Simulation summary

At the r²SCAN level, a nitrogen substitutional on oxygen (N_O) (site 2 of 2) in a sheet of MoO2Cl2 (12.5% N) shows an electron affinity (EA) of 7.5 eV.
According to HSE06, the (110) surface of half-Heusler TiRhSb (F-43m) (10.7 Å film) has an electron affinity (EA) of 3.9 eV.
At the r²SCAN level, the (101) surface of MgZrN2 (I41/amd) (16.0 Å film) shows an electron affinity (EA) of 2.9 eV.
According to LDA, the (110) surface plane of cubic LiI (Fm-3m, No. 225) (8.4 Å film) has an electron affinity (EA) of 2.5 eV. When LiI (Fm-3m) is measured, the electron affinity is 1.4 eV.
According to HSE06, the (11-20) surface of FrRhF6 (R-3) (4.0 Å film) has an electron affinity (EA) of 6.7 eV.
According to r²SCAN, the (11-20) surface plane of rhombohedral ZnK4Sb2 (R-3m, No. 166) (8.9 Å film) has an electron affinity (EA) of 2.3 eV.
According to r²SCAN, the (100) surface plane of tetragonal ZrNaRb2OF5 (I4mm, No. 107) (12.3 Å film) has an electron affinity (EA) of 1.3 eV.
According to PBEsol, a neutral zirconium antisite on the tin site (Zr_Sn) in a sheet of SnTiZrS6 (36-atom cell) has an electron affinity (EA) of 5.8 eV.
According to LDA, a neutral iodine vacancy (V_I) (site 1 of 2) in a sheet of ZrI2 (36-atom cell) has an electron affinity (EA) of 3.6 eV.
At the HSE06 level, the (010) surface plane of monoclinic HfKO3 (C2/c, No. 15) (11.4 Å film) shows an electron affinity (EA) of 1.8 eV.
At the r2SCAN+rVV10 level, the (10-10) surface of CsMnBr3 (P63/mmc) (6.5 Å film) (remark: not the ground state) shows an electron affinity (EA) of 2.6 eV.
At the PBEsol level, the (010) surface plane of monoclinic Rb2HOCl (P2_1/m, No. 11) (8.8 Å film) shows an electron affinity (EA) of 1.5 eV.
According to PBEsol, the (11-20) surface of SrMg2P2 (P-3m1) (12.8 Å film) has an electron affinity (EA) of 2.7 eV.
At the sX-LDA level, the (100) surface plane of orthorhombic Al3As2Sb (Pmn2_1, No. 31) (12.4 Å film) shows an electron affinity (EA) of 4.4 eV.
According to HSE06, the (010) surface of TiTaO4 (P21/c) (9.4 Å film) has an electron affinity (EA) of 4.0 eV.
At the HSE06 level, the (010) surface plane of monoclinic ThLi2K2S4 (C2/m, No. 12) (4.1 Å film) shows an electron affinity (EA) of 1.7 eV.
At the HSE06 level, the (010) surface of TlGaO2 (Ima2) (4.0 Å film) shows an electron affinity (EA) of 2.7 eV.
At the MS1 level, the (100) surface plane of orthorhombic Al2PAs (Pmn2_1, No. 31) (7.9 Å film) shows an electron affinity (EA) of 3.7 eV.
According to HSE06, the (110) surface plane of orthorhombic Ag2MgTeSe4 (Imma, No. 74) (5.6 Å film) has an electron affinity (EA) of 4.4 eV.
According to PBEsol, the (010) surface plane of orthorhombic BeRbCl3 (Cmc2_1, No. 36) (20.6 Å film) has an electron affinity (EA) of 1.7 eV.
At the HLE16 level, the (010) surface plane of wolframite-type WNiO4 (16.9 Å film) (remark: not the ground state) shows an electron affinity (EA) of 9.1 eV.
According to WC, the (001) surface of InSeO3F (P-1) (19.6 Å film) has an electron affinity (EA) of 4.0 eV.
According to PBEsol, the (010) surface of AgTl2CrCl6 (C2/m) (6.9 Å film) has an electron affinity (EA) of 5.2 eV.
According to r²SCAN, the (010) surface plane of triclinic Ga3InPSb3 (P1, No. 1) (10.7 Å film) has an electron affinity (EA) of 4.0 eV.